Calculated properties

transition-state theory on r2SCAN+rVV10 run on otherwise H-terminated Si(110), reaction SiH3Cl(g) → SiH2Cl* + H* (dissociative adsorption) at two bonded surface atoms (bare Si and bare Si), 1.25 nm² slab cell (remark: this method missed its lab check on barriers) finished: log10 k (s⁻¹) for barrier crossing from the adsorbed state, 800 °C = 11.3, log10 k (s⁻¹) for barrier crossing from the adsorbed state, 1000 °C = 11.4
transition-state theory on RPBE//r2SCAN+rVV10 run on α-cristobalite SiO2(101) with a single-silanol density of 4.9 × 10^14 cm⁻², etch step (*O)3Si(OH) + HF(g) + H2O(g) → (*O)2SiF(OH) + *OH + H2O(g) (HF breaking the Si-O back bond, with H2O as the proton's relay), lateral cell area of 1.63 nm² (remark: r2SCAN+rVV10 missed its lab check on barriers; the products lie above the transition state) finished: log10 k (k in s⁻¹) at 25 °C, starting from the adsorbed state = -12.0, log10 k (k in s⁻¹) at 250 °C, starting from the adsorbed state = -2.0, log10 k (k in s⁻¹) at 600 °C, starting from the adsorbed state = 3.3
transition-state theory on rev-vdW-DF2//r2SCAN+rVV10 run on clean (2×1)-reconstructed Si0.5Ge0.5(001) under −2.0% epitaxial strain, matched to Si, reaction SiH2Cl2(g) → SiHCl2* + H* (dissociative adsorption) at the two atoms of one dimer (bare Ge and bare Ge), 2.36 nm² slab cell (remark: r2SCAN+rVV10 missed its lab check on barriers; one random arrangement of the alloy) finished: log10 k (s⁻¹) for barrier crossing from the adsorbed state, 800 °C = 8.8, log10 k (s⁻¹) for barrier crossing from the adsorbed state, 1000 °C = 9.3